DFT results

Int2 of Si-Si bond breaking in SiH(SiH3)2-SiH3 by F⁻ in aqueous solution (cluster model of silicon), 4 further explicit waters, etchant at 1 mol/L, associative path; at this point: with the bond broken and a new group on the center; B3LYP-D4/C-PCM; length of the Si–Si bond to the leaving group: 3.486 Å; Si-F bond length (entering group): 1.686 Å; angle of the new bond relative to the bond to the leaving group: 162 °
Ni(cyclo[CCHCHCHCH])Cp adsorbed on Ni/Si-terminated NiSi(010) (axes b < a < c); r²SCAN+rVV10//rev-vdW-DF2 (remark: the same calculation in rev-vdW-DF2 missed its lab check; an adsorbate's ring lies on the surface, and has nearly left its metal); E_form (ref. Ni(s), CH4(g), H2(g)): 10.61 eV
interstitial H near the interface of Al2O3 on In-terminated InP(001), 6.1 Å into the InP from interface 2, the lower cation-terminated (001) face of InP against Al2O3, bonded to 1 P at charge +1, bonded to 1 In at charge -1; HSE06 (remark: one site in one model; one charge is only metastable; this method missed its lab check; includes rebonding); ε_vert(0→+1) − E_VBM(InP): 0.74 eV; E(q = +1, geometry of q = 0) − E(q = +1, relaxed geometry): 0.78 eV; configuration-coordinate difference ΔQ between the +1 and 0 charge states: 7.8 amu^½ Å
monoclinic HfO2 [P21/c], W on Hf's site next to a vacancy of O, charge +2, spin 1, on the O site with 3 Hf at a mean 2.08 Å, about C1 symmetry, nucleus: O with 1 W at 2.17 Å and 3 Hf at 2.17 to 2.23 Å, 2.17 Å from the atom with the most spin; HSE06; smallest-magnitude principal value of the ¹⁷O hyperfine tensor: -0.56 MHz; principal component of A(¹⁷O) with the second-largest magnitude: -3.71 MHz; principal component of A(¹⁷O) with the largest absolute value: -8.20 MHz; core correction A1c to the ¹⁷O Fermi-contact hyperfine coupling: 1.32 MHz
amorphous In-Ga mixed oxide with a molar In-to-Ga ratio of 1:1, Ga atom (with a share of the trapped electrons; neighbours O at 1.86, 1.89 and 1.95 Å; nearest metal In at 2.95 Å; 1.62 Å from the defect) at an O vacancy (charge 0; the missing O was bonded to 2 In and 1 Ga; nearest metals Ga at 1.6 Å, In at 2.0 Å, In at 2.3 Å, In at 3.6 Å and In at 3.7 Å); HSE06 on r²SCAN geometries (remark: such values missed their lab check; a learned potential made the glass); ⁷¹Ga quadrupolar coupling constant C_Q: -17.0 MHz; electric field gradient asymmetry parameter: 0.69
Mo substituting for Ti at the (113) twin boundary in C54 TiSi2, one solute atom per 0.72 nm², with a the shortest axis and c the longest; r2SCAN (remark: not checked against measurements); min E_seg vs. substitutional solute in bulk TiSi2 (E_seg < 0: segregation favored): -0.04 eV
interstitial H near the interface of HfO2 on Ge(001), 1.2 Å into the Ge from interface 2, the lower (001) face of Ge against HfO2, bonded to 1 O at charge +1, bonded to 1 O at charge -1; HSE06 (remark: one site in one model; includes a wider rearrangement of the stack; the H stays a proton, with its electrons on the stack's own atoms; its depth differs with its charge; this method missed its lab check); thermodynamic transition level ε(+1/-1) relative to the Ge valence band maximum: 0.60 eV; (+1/-1) charge transition level below the CBM of Ge: 0.07 eV; (+1/-1) charge transition level above the a-HfO2 VBM: 2.40 eV; conduction band minimum of amorphous HfO2 minus the (+1/-1) charge transition level: 3.16 eV
pristine (10-10) facet of β-phase Si3N4, Cl atom (bonded to Si, and to Si of the surface) of intact adsorbed SiMe3Cl, adsorption density 0.76 nm⁻²; r²SCAN ΔSCF on r²SCAN+rVV10 geometries (remark: its lab check passed, but had no case like this; at best metastable, as a reacted form is lower); binding energy Eb of the chlorine 2p3/2 level with respect to the vacuum level of the surface without adsorbates (calibrated to one measured line): 206.95 eV
Ga3-coordinated O that takes the place of an N dangling-bond atom near the interface of Si3N4 deposited on polar-face Al0.25Ga0.75N, 1.0 Å deep in Al0.25Ga0.75N, interface 2, N-face (000-1) Al0.25Ga0.75N/Si3N4; HISS (remark: one site in one model; shallow levels aren't counted); stable charge state q for EF anywhere in the Al0.25Ga0.75N band gap: 0.00 e
clean Si0.75Ge0.25(001)-(2×1) surface, pseudomorphically strained to Si (−1.0% strain), reaction Se (adatom) + Si (top layer) → Se (top layer) + Si (adatom) (an adatom's exchange into the top layer), 2.36 nm² slab cell; transition-state theory on rev-vdW-DF2//r²SCAN+rVV10 (remark: not checked against measurements; a bare dimer is flat rather than buckled in some state; one random arrangement of the alloy; this method's largest rise lies between other states); log10 of the rate coefficient for crossing the barrier, in s⁻¹, at 400 °C: 2.8; log10 of the rate coefficient for crossing the barrier, in s⁻¹, at 600 °C: 5.1; log10 of the rate coefficient for crossing the barrier, in s⁻¹, at 800 °C: 6.6; log10 of the rate coefficient for crossing the barrier, in s⁻¹, at 1000 °C: 7.6
atomic H adsorbed on Mo(321) precovered with 5.4 I per nm², 1.11 nm² cell; rev-vdW-DF2; nearest-neighbour H_ads–Mo_surf distance: 1.91 Å
N_O near the a-Al2O3/a-In3GaZn2O8 interface, layer: amorphous In3GaZn2O8, distance from interface 1: 6.9 Å, bonded atoms: 1 Ga + 1 In + 2 Zn; r2SCAN (remark: one site in one model; a metastable level in HSE06; the glass itself may hold the carrier; includes a wider rearrangement of the stack; not converged with the cell's size; the same calculation in HSE06 missed its lab check); (+3/+2) charge transition level above the a-In3GaZn2O8 VBM: 0.94 eV; (+2/+1) charge transition level above the a-In3GaZn2O8 VBM: 1.05 eV; (+1/0) charge transition level above the a-In3GaZn2O8 VBM: 0.85 eV